[r2SCAN] CsMnVCl6 in P312, neutral interstitial H atom, 27-atom supercell, referenced to the pure elements (remark: doubtful: the reference from which the result counts may be unsound): E_form = 0.31 eV
[optB88-vdW] Nb5Te4 in I4/m, substitutional Na impurity at the Nb site (12-fold site), 1 of 15 replaced: DOS near E_F (about ±0.4 eV) = 0.666 states/eV per atom
[PBEsol] Sr4TaTi3O12 in Im-3m, neutral O vacancy (next to 2 Ti), 40-atom cell, from the pure elements: E_form = 6.05 eV
[r2SCAN+rVV10] NaVO2F2 in P2_1, substitutional Pb impurity at the Na site, 1 of 4 replaced: net spin magnetisation per cell = 1 μB, maximum local spin moment = 0.347 μB